Simulation summary

compound	space group	case	method	result
ScTiB4	P6/mmm	1 + 1 superlattice	r2SCAN	product of resistivity and electron mean free path along the c direction 12.33 10⁻¹⁶ Ω m²
Ag2CuAl3	#164	-	r2SCAN	product of resistivity and electron mean free path along the c direction 10.57 10⁻¹⁶ Ω m²
Zn2YSnN	P4/mmm	-	PBEsol	product of resistivity and electron mean free path along the c direction 46.65 10⁻¹⁶ Ω m²
BaRu2BP	#107	-	r2SCAN	product of resistivity and electron mean free path along the c direction 59.38 10⁻¹⁶ Ω m²
MgAl5	#187	-	PBEsol	product of resistivity and electron mean free path along the c direction 7.332 10⁻¹⁶ Ω m²
TaNb2W3	#123	-	PBEsol	product of resistivity and electron mean free path along the c direction 7.418 10⁻¹⁶ Ω m²
YCuAu4	#160	-	r2SCAN	product of resistivity and electron mean free path along the c direction 20.79 10⁻¹⁶ Ω m²
In3NPSb	#156	-	PBEsol	product of resistivity and electron mean free path along the c direction 127.3 10⁻¹⁶ Ω m²; Hill-averaged Poisson ratio 0.353; longitudinal wave speed cL in a polycrystal 3.906 km/s; polycrystalline transverse sound velocity 1.860 km/s; elastic Debye temperature θD 214.7 K
MgSi4	#87	-	r2SCAN	product of resistivity and electron mean free path along the c direction 6.185 10⁻¹⁶ Ω m²
TiTaMoRu3	#156	-	r2SCAN	product of resistivity and electron mean free path along the c direction 8.780 10⁻¹⁶ Ω m²
Sc2S	P63/mmc	on the lattice of Sc2Se	PBEsol	product of resistivity and electron mean free path along the c direction 9.521 10⁻¹⁶ Ω m²
TaRu2Al3	P4mm	-	r2SCAN	product of resistivity and electron mean free path along the c direction 46.16 10⁻¹⁶ Ω m²
ZrTiSn	#129	-	r2SCAN	product of resistivity and electron mean free path along the c direction 51.84 10⁻¹⁶ Ω m²
TiPdIn	#194	-	r2SCAN	product of resistivity and electron mean free path along the c direction 5.208 10⁻¹⁶ Ω m²
Sc2Si	#129	-	PBEsol	product of resistivity and electron mean free path along the c direction 25.03 10⁻¹⁶ Ω m²
TaSb2	#139	in the unit cell of HfSb2	r2SCAN	product of resistivity and electron mean free path along the c direction 10.35 10⁻¹⁶ Ω m²
LaPt2Al2	#123	in the unit cell of LaPt2Zn2	PBEsol	product of resistivity and electron mean free path along the c direction 18.16 10⁻¹⁶ Ω m²
Ca3Mg2Al	#123	-	r2SCAN	product of resistivity and electron mean free path along the c direction 15.40 10⁻¹⁶ Ω m²
Mg2La3Ag	#123	-	r2SCAN	product of resistivity and electron mean free path along the c direction 26.86 10⁻¹⁶ Ω m²
IrCuMg4	#123	-	PBEsol	product of resistivity and electron mean free path along the c direction 13.71 10⁻¹⁶ Ω m²
ScZrZn	P4/nmm	on the lattice of ScZrAl	PBEsol	product of resistivity and electron mean free path along the c direction 22.26 10⁻¹⁶ Ω m²
V2Ru	#164	in the unit cell of Ta2Ru	r2SCAN	product of resistivity and electron mean free path along the c direction 14.91 10⁻¹⁶ Ω m²
NiCo2SiGe	#187	6 GPa	r2SCAN	product of resistivity and electron mean free path along the c direction 14.68 10⁻¹⁶ Ω m²
CaZnGe	P63/mmc	-	PBEsol	product of resistivity and electron mean free path along the c direction 107.6 10⁻¹⁶ Ω m²
VAgGa	#129	-	r2SCAN	product of resistivity and electron mean free path along the c direction 87.54 10⁻¹⁶ Ω m²
YTiAl	#129	in the unit cell of YHfAl	PBEsol	product of resistivity and electron mean free path along the c direction 19.03 10⁻¹⁶ Ω m²
BaAuInGe2	#119	in the unit cell of BaAuAgGe2	PBEsol	product of resistivity and electron mean free path along the c direction 32.65 10⁻¹⁶ Ω m²
MoGeAs	#129	in the unit cell of NbGeAs	r2SCAN	product of resistivity and electron mean free path along the c direction 17.90 10⁻¹⁶ Ω m²
MgSc3Cu2	#123	-	r2SCAN	product of resistivity and electron mean free path along the c direction 16.09 10⁻¹⁶ Ω m²
Sr2CaInN	P4/mmm	-	r2SCAN	product of resistivity and electron mean free path along the c direction 17.02 10⁻¹⁶ Ω m²
Nb5Zn	#189	-	PBEsol	product of resistivity and electron mean free path along the c direction 9.463 10⁻¹⁶ Ω m²
Sc3NiAu2	#123	in the unit cell of Sc3NiZn2	r2SCAN	product of resistivity and electron mean free path along the c direction 12.03 10⁻¹⁶ Ω m²